monoclinic HfO2(001) on amorphous SiO2, Hf atom (bonded to 6 O at 2.05 to 2.32 Å and 1 Si at 2.82 Å; 1.9 Å from the defect's centre; 1.0 Å into the monoclinic HfO2 from the interface) at an O vacancy (charge 0; 0.6 Å into the amorphous SiO2 from the interface) in a stack | r2SCAN ΔSCF on HSE06 geometries (remark: atoms' shifts narrowly missed their lab check; one small model of the interface; the frozen core made Hf's shifts 21% too large in test molecules) | defect-induced shift in the Hf 4f binding energy of the same atom -0.09 eV
o-Hf0.5Zr0.5O2(100) on a-SiO2, Hf atom (bonded to 1 H at 2.02 Å and 7 O at 2.07 to 2.29 Å; bonded to the added H; 3.7 Å into the orthorhombic Hf0.5Zr0.5O2 from the interface) at interstitial H (charge -1; 4.2 Å into the orthorhombic Hf0.5Zr0.5O2 from the interface) in a stack | PBEsol ΔSCF on HSE06 geometries (remark: atoms' shifts narrowly missed their lab check; one small model of the interface; the alloy is an ordered stand-in; the frozen core made Hf's shifts 21% too large in test molecules) | defect-induced shift in the Hf 4f binding energy of the same atom -0.28 eV | Hf 4f core-level shift in the initial-state approximation, with respect to the same atom in the absence of the defect -0.17 eV | final-state component of the Hf 4f CLS vs. the same atom in the defect-free cell -0.11 eV
(001)Si/HfO2 structure, Hf atom (bonded to 6 O at 1.98 to 2.21 Å; 2.1 Å from the defect's centre; 6.8 Å into the amorphous HfO2 from the interface) at an O vacancy (charge +2; 6.6 Å into the amorphous HfO2 from the interface) in a stack | PBEsol ΔSCF on HSE06 geometries (remark: atoms' shifts narrowly missed their lab check; one small model of the interface; a final state kept from drawing electrons into an empty level; without the defect, a final state kept from drawing electrons into an empty level; the frozen core made Hf's shifts 21% too large in test molecules) | defect-induced shift in the Hf 4f binding energy of the same atom 0.61 eV | Hf 4f core-level shift in the initial-state approximation, with respect to the same atom in the absence of the defect 0.62 eV | final-state component of the Hf 4f CLS vs. the same atom in the defect-free cell -0.01 eV
monoclinic ZrO2 in P21/c, No. 14, H_i–Hf_Zr complex, charge -1, atom: Hf with 7 O at 2.05 to 2.24 Å, part of the defect | r2SCAN ΔSCF (remark: such values missed their lab check, which had only other elements; the frozen core may make Hf's shifts 10 to 20% too large) | Hf 4f core-level binding energy shift relative to substitutional Hf on the Zr site in charge state 0 -0.41 eV | initial-state component of the Hf 4f XPS chemical shift, referenced to hafnium substituting for zirconium in the 0 charge state -0.40 eV | final-state contribution to the Hf 4f core-level shift relative to Hf on the Zr site in charge state 0 -0.01 eV
monoclinic HfO2(010) between Mo(110) electrodes, Hf atom (bonded to 6 O at 1.99 to 2.63 Å; bonded to the added O; 2.5 Å into the monoclinic HfO2(010) from the electrode's outer plane) at interstitial O (1.5 Å outside the electrode's outer plane) in a stack | LAK ΔSCF on r2SCAN geometries (remark: atoms' shifts narrowly missed their lab check; one small model of the interface; without the defect, a final state screened by an electron from the metal, up to 1 eV under the poorly screened one; a final state screened by an electron from the metal, up to 1 eV under the poorly screened one; the frozen core made Hf's shifts 21% too large in test molecules) | defect-induced shift in the Hf 4f binding energy of the same atom 0.22 eV
single-layer WSe2 with an amorphous HfO2 overlayer, Hf atom (bonded to 7 O at 2.02 to 2.29 Å; 2.1 Å from the defect's centre; 2.3 Å into the amorphous HfO2 from the interface) at an O dangling bond (backed by one Hf) (charge +1; 0.3 Å into the amorphous HfO2 from the interface) in a stack | PBEsol ΔSCF on HSE06+D3(BJ) geometries (remark: atoms' shifts narrowly missed their lab check; one small model of the interface; includes a wider rearrangement of the stack; atoms move off their sites; the frozen core made Hf's shifts 21% too large in test molecules) | Hf 4f binding energy shift relative to the average inside the defect-free amorphous HfO2 0.53 eV | Hf 4f core-level shift in the initial-state approximation, relative to the average for atoms inside the amorphous HfO2 in the absence of the defect 0.79 eV | ΔBE(Hf 4f), final-state component, w.r.t. avg. BE inside defect-free a-HfO2 -0.26 eV
HfZrO4 in Pc, No. 7, Y_Zr–N_O complex, polar orthorhombic phase, Hf and Zr in alternate (001) planes, charge 0, on the O site with 2 Hf at 2.04 to 2.13 Å and 1 Zr at 2.17 Å, atom: Hf with 6 O at 2.05 to 2.21 Å and 1 N at 2.14 Å, 2.1 Å from the defect | PBEsol ΔSCF on r2SCAN geometries (remark: such values missed their lab check, which had only other elements; the frozen core may make Hf's shifts 10 to 20% too large) | E_B(Hf 4f) − E_B(Hf 4f, perfect crystal) -0.31 eV
a-HfO2 on a-In3GaZn2O8, Hf atom (bonded to 5 O at 2.01 to 2.13 Å; 2.3 Å from the defect's centre; 1.0 Å into the amorphous HfO2 from the interface) at an O vacancy (charge 0; 0.4 Å into the amorphous HfO2 from the interface) in a stack | HSE06 ΔSCF (remark: atoms' shifts narrowly missed their lab check; one small model of the interface; the frozen core made Hf's shifts 21% too large in test molecules) | defect-induced shift in the Hf 4f binding energy of the same atom -0.16 eV